{"compound": "C1 Hg2 N1 S1", "space_group": "No. 12", "method": "r2SCAN+D4", "density [g/cm3]": 7.06}
{"compound": "Br1 C1 Y1", "space_group": "No. 12", "method": "r2SCAN+rVV10", "density [g/cm3]": 4.66, "energy relative to the most stable decomposition products [meV per atom]": -8, "E_coh [eV per atom]": 5.82, "DOS at the Fermi level [per eV per atom]": 0.25}
{"compound": "Ca1 Cu1 Ge2 Pd1", "space_group": "No. 119", "method": "DFT (PBEsol)", "density [g/cm3]": 6.65, "DOS at the Fermi level [per eV per atom]": 0.45}
{"compound": "Mg1 Rh2", "space_group": "No. 227", "method": "DFT (r2SCAN)", "density [g/cm3]": 8.06, "energy relative to the most stable decomposition products [meV per atom]": 82, "E_coh [eV per atom]": 4.45, "DOS at the Fermi level [per eV per atom]": 0.94}
{"compound": "Cl4 K1 Na3", "space_group": "No. 221", "method": "r2SCAN+rVV10", "density [g/cm3]": 2.14, "energy relative to the most stable decomposition products [meV per atom]": 48, "E_coh [eV per atom]": 3.33}
{"compound": "Rb3LuF6", "space_group": "P21/c", "method": "DFT (r2SCAN)", "density [g/cm3]": 4.63, "E_coh [eV per atom]": 4.73}
{"compound": "Ac3 Na3 S4 Se2", "space_group": "No. 164", "method": "DFT (r2SCAN)", "density [g/cm3]": 5.04, "energy relative to the most stable decomposition products [meV per atom]": 9, "E_coh [eV per atom]": 4.63}
{"compound": "YGe2", "space_group": "Cmcm", "method": "DFT (r2SCAN)", "density [g/cm3]": 6.03, "energy relative to the most stable decomposition products [meV per atom]": 33, "E_coh [eV per atom]": 4.61, "DOS at the Fermi level [per eV per atom]": 0.43}
{"compound": "GeAs4Te7", "space_group": "P-3m1", "method": "optB86b-vdW", "density [g/cm3]": 6.33, "energy relative to the most stable decomposition products [meV per atom]": 1}
{"compound": "SbF3 (antimony(III) fluoride)", "space_group": "No. 19", "method": "r2SCAN+rVV10", "density [g/cm3]": 4.82, "energy relative to the most stable decomposition products [meV per atom]": 17, "E_coh [eV per atom]": 3.86, "experiment": "SbF3 (Ama2): cohesive energy 3.66 eV per atom (heats of formation); SbF3 (orthorhombic, Ama2): density 4.379 g/cm³ (294 K)"}
{"compound": "O3 Sr2 Zn1", "space_group": "No. 36", "method": "DFT (r2SCAN)", "density [g/cm3]": 4.67, "E_coh [eV per atom]": 4.70}
{"compound": "Ba8 Br16 O3", "space_group": "No. 6", "method": "r2SCAN+rVV10", "density [g/cm3]": 4.81, "E_coh [eV per atom]": 4.10}
{"compound": "Lu2 Ni2 Sn1", "space_group": "No. 71", "method": "DFT (r2SCAN)", "density [g/cm3]": 10.43, "energy relative to the most stable decomposition products [meV per atom]": 20, "E_coh [eV per atom]": 4.83, "DOS at the Fermi level [per eV per atom]": 0.63}
{"compound": "Lu1 O6 Rb1 Sn2", "space_group": "No. 12", "method": "DFT (r2SCAN)", "density [g/cm3]": 6.21, "energy relative to the most stable decomposition products [meV per atom]": 21, "E_coh [eV per atom]": 5.20}
{"compound": "RbAuH2", "space_group": "P63/mmc", "method": "DFT (PBEsol)", "density [g/cm3]": 4.87}
{"compound": "Ag1 Bi1 Na1", "space_group": "No. 194", "method": "DFT (r2SCAN)", "density [g/cm3]": 7.75, "energy relative to the most stable decomposition products [meV per atom]": 85, "E_coh [eV per atom]": 2.25, "DOS at the Fermi level [per eV per atom]": 0.35}
{"compound": "Au2 Mg1 Y2", "space_group": "No. 127", "method": "DFT (PBE)", "density [g/cm3]": 8.25, "energy relative to the most stable decomposition products [meV per atom]": 17, "E_coh [eV per atom]": 3.96, "DOS at the Fermi level [per eV per atom]": 1.02}
{"compound": "O12 Sn1 Sr4 W2", "space_group": "No. 148", "method": "DFT (r2SCAN)", "density [g/cm3]": 6.90, "E_coh [eV per atom]": 5.98}
{"compound": "Rb6 S4 Zn1", "space_group": "No. 186", "method": "r2SCAN+rVV10", "density [g/cm3]": 3.36, "energy relative to the most stable decomposition products [meV per atom]": -14, "E_coh [eV per atom]": 2.98}
{"compound": "Ag1 S2 Sc1", "space_group": "No. 5", "method": "DFT (r2SCAN)", "density [g/cm3]": 4.54, "energy relative to the most stable decomposition products [meV per atom]": -7}
{"compound": "B1 Ir1 La1", "space_group": "No. 64", "method": "DFT (r2SCAN)", "density [g/cm3]": 9.92, "energy relative to the most stable decomposition products [meV per atom]": 25, "E_coh [eV per atom]": 6.50, "DOS at the Fermi level [per eV per atom]": 0.45}
{"compound": "N4 Nb1 Zr3", "space_group": "No. 221", "method": "DFT (r2SCAN)", "density [g/cm3]": 7.50, "energy relative to the most stable decomposition products [meV per atom]": 75, "DOS at the Fermi level [per eV per atom]": 0.39}
{"compound": "OF2 (oxygen difluoride)", "space_group": "No. 41", "system": "treated as non-magnetic", "method": "r2SCAN+rVV10", "density [g/cm3]": 2.16, "E_coh [eV per atom]": 1.56}
{"compound": "Na3HSe2", "space_group": "R3c", "method": "DFT (r2SCAN)", "density [g/cm3]": 2.66, "energy relative to the most stable decomposition products [meV per atom]": 35, "E_coh [eV per atom]": 2.72}
{"compound": "Ca1 P1 Pt3", "space_group": "No. 129", "method": "DFT (PBEsol)", "density [g/cm3]": 12.62, "DOS at the Fermi level [per eV per atom]": 0.46}
{"compound": "ScRh2In", "space_group": "Fm-3m", "method": "DFT (r2SCAN)", "density [g/cm3]": 9.30, "E_coh [eV per atom]": 5.25, "DOS at the Fermi level [per eV per atom]": 0.162}
{"compound": "Mg6 N2 P1 Sb1", "space_group": "No. 44", "method": "DFT (r2SCAN)", "density [g/cm3]": 3.52, "energy relative to the most stable decomposition products [meV per atom]": 24, "E_coh [eV per atom]": 3.38}
{"compound": "Ag1 Ca1 O2", "space_group": "No. 67", "method": "r2SCAN+rVV10", "density [g/cm3]": 5.71, "energy relative to the most stable decomposition products [meV per atom]": -6, "E_coh [eV per atom]": 4.55, "DOS at the Fermi level [per eV per atom]": 0.19}
{"compound": "La1 Ni2 Si2", "space_group": "No. 139", "method": "DFT (r2SCAN)", "density [g/cm3]": 6.37, "energy relative to the most stable decomposition products [meV per atom]": -9, "E_coh [eV per atom]": 5.29, "DOS at the Fermi level [per eV per atom]": 0.71}
{"compound": "K3Sc(BO3)2", "space_group": "P-3m1", "method": "DFT (r2SCAN)", "density [g/cm3]": 2.79, "energy relative to the most stable decomposition products [meV per atom]": -14, "E_coh [eV per atom]": 5.67}
{"compound": "LiBiTe2", "space_group": "P3m1", "method": "r2SCAN+rVV10", "density [g/cm3]": 6.11, "energy relative to the most stable decomposition products [meV per atom]": 25, "E_coh [eV per atom]": 2.88}
{"compound": "Cu1 In3 Pb2 S7", "space_group": "No. 2", "system": "treated as non-magnetic", "method": "DFT (r2SCAN)", "density [g/cm3]": 6.06, "E_coh [eV per atom]": 3.52}